Calculations on Ag2 O4 P1 Rb1 in I-42m, No. 121 with HSE06 yield a formation energy per atom of -1.53 eV/atom.
With r²SCAN, we obtain for B6 Cs2 H6 in Fm-3m, No. 225 a formation energy per atom of -0.37 eV/atom.
Calculations on TaWNi3Ir3 in Pm with r²SCAN yield a formation energy per atom of -0.36 eV/atom.
Calculations on Li2SiSe3 in Cmc21 with PBE yield a formation energy per atom of -0.88 eV/atom.
As measured, MgSeO4(H2O)1 (phase not stated) has a formation enthalpy of -1298.2 kJ/mol (powder, 298.15 K, solution calorimetry). Calculations on kieserite-type MgSeO4·H2O in C2/c, No. 15 with r²SCAN+rVV10 yield a formation energy per atom of -1.47 eV/atom.
Calculations on Cr3 F4 O2 in P42/mnm, No. 136 with PBE yield a formation energy per atom of -2.17 eV/atom.
Calculations on Cs3 Ni1 O4 in Pnma, No. 62 with r²SCAN+U yield a formation energy per atom of -1.12 eV/atom.
Calculations on Pa1 Rb2 Se6 Ta1 in P-6m2, No. 187 with r²SCAN yield a formation energy per atom of -1.33 eV/atom.